Simulation summary

Crystal  Symmetry  System  Method  Remark  Surface energy per unit area [J/m2]
(100)-oriented AlScO3 perovskite surface  -  slab thickness = 7.8 Å  DFT-PBEsol  -  1.76
(010)-oriented orthorhombic Cu5AuPt6 surface  Immm, #71  slab thickness = 10.9 Å  r2SCAN+SOC  doubtful: it includes the strain energy of another functional's geometry  2.10
(11-20)-oriented rhombohedral AgLaSeTe surface  R-3m, #166  slab thickness = 11.8 Å  hybrid DFT (HSE06)  -  0.42
(010)-oriented monoclinic ordered Cd0.8Hg0.2S0.8Se0.2 surface  Cm, #8  slab thickness = 8.3 Å  Stillinger-Weber (force field)  -  0.83
(110)-oriented cubic MoNb surface  Pm-3m, #221  slab thickness = 9.0 Å  PET-OMAD-S (machine-learned potential)  -  2.70
(001)-oriented beta-OsP4 surface  -  slab thickness = 18.7 Å  DFT-PBEsol  -  1.91
(001)-oriented monoclinic GaZnMg surface  C2/m, #12  slab thickness = 14.8 Å  DFT-PBEsol  -  0.76
MgPb4Se5  C2/m  (010) surface, 8.4 Å film  DFT-PBEsol  -  0.37
(010)-oriented orthorhombic Ga2Co surface  Cmcm, #63  slab thickness = 12.6 Å  MS-PBEl  doubtful: it includes the strain energy of another functional's geometry  1.38
(0001)-oriented hexagonal Pt3U surface  -  slab thickness = 5.0 Å  DFT (LDA)  -  1.68
(100)-oriented orthorhombic Au2PdTi surface  Pmmn, #59  slab thickness = 9.4 Å  DFT (LDA)  doubtful: it includes the strain energy of another functional's geometry  1.91
In2GaAs3  Cmc21  (100) surface, 8.2 Å film  rev-vdW-DF2  doubtful: it includes the strain energy of another functional's geometry  0.54
Hf3Pt2PdZnIn2  Amm2  (010) surface, 6.4 Å film  SevenNet-l3i5 (machine-learned potential)  -  1.09
Cd3Zn3S4Se2  C2  (100) surface, 12.1 Å film  DFT (LDA)  doubtful: it includes the strain energy of another functional's geometry  0.48
(110)-oriented tetragonal AuTiZr2 surface  P4/mmm, #123  slab thickness = 6.6 Å  r2SCAN+SOC  doubtful: it includes the strain energy of another functional's geometry  1.67
(001)-oriented cubic Al12Si surface  Im-3, #204  slab thickness = 11.4 Å  r2SCAN+D3(BJ)  -  1.17
AuGaSe2  I-42m  (101) surface, 5.1 Å film  PET-OMAD-S (machine-learned potential)  -  0.30
(11-20)-oriented hexagonal ScCsS2 surface  P63/mmc, #194  slab thickness = 7.7 Å  hybrid DFT (HSE06)  -  0.34
(100)-oriented orthorhombic ordered Cd0.2Hg0.8Te surface  Imm2, #44  slab thickness = 9.2 Å  DFT-PBEsol  doubtful: the cells may differ in a second way, such as a distortion that only some of them made, so their differences needn't come from the stated change  0.19
(11-20)-oriented hexagonal ordered Sc2CS0.5Se0.5 surface  P-6m2, #187  slab thickness = 3.4 Å  MACE-MPA-0 (machine-learned potential)  -  1.19
(0001)-oriented rhombohedral W4Ti3 surface  R-3m, #166  slab thickness = 19.0 Å  hybrid DFT (HSE06)  doubtful: it includes the strain energy of another functional's geometry  3.40
Pt3AgCu8  C2/m  (001) surface, 6.4 Å film  DFT (r2SCAN)  doubtful: the cells may differ in a second way, such as a distortion that only some of them made, so their differences needn't come from the stated change  1.67
(001)-oriented tetragonal Fe4ScAs2 surface  P42/mnm, #136  slab thickness = 9.3 Å  DFT-PBEsol  -  2.11
(100)-oriented orthorhombic ordered CdS0.6Se0.4 surface  Immm, #71  slab thickness = 7.7 Å  r2SCAN+SOC  doubtful: it includes the strain energy of another functional's geometry  0.62
(11-20)-oriented trigonal Mn3Cr2V4 surface  P-3m1, #164  slab thickness = 8.0 Å  DFT (r2SCAN)  -  3.35
(100)-oriented orthorhombic NiZrHf2 surface  Pnma, #62  slab thickness = 8.8 Å  DFT-PBEsol  -  1.98
(100)-oriented tetragonal Nb2HfN surface  P4/nmm, #129  slab thickness = 8.1 Å  DFT-PBEsol  -  2.56
(100)-oriented monoclinic NiPd2F8 surface  C2/m, #12  slab thickness = 4.5 Å  DFT-PBEsol  not the ground state; doubtful  0.70
PtPd2Te3Se3  P3m1  (11-20) surface, 7.8 Å film  DFT (r2SCAN)  -  0.73
(100)-oriented tetragonal Cu2Ni5Ti surface  I4/mmm, #139  slab thickness = 7.2 Å  DFT (LDA)  doubtful: it includes the strain energy of another functional's geometry  2.94
Nb2TiMoC4  I-4m2  (100) surface, 4.4 Å film  PET-MAD-S 1.6 (machine-learned potential)  -  1.59
(11-20)-oriented trigonal Cu3AgTi2 surface  P3m1, #156  slab thickness = 8.1 Å  DFT (LDA)  doubtful: it includes the strain energy of another functional's geometry  1.60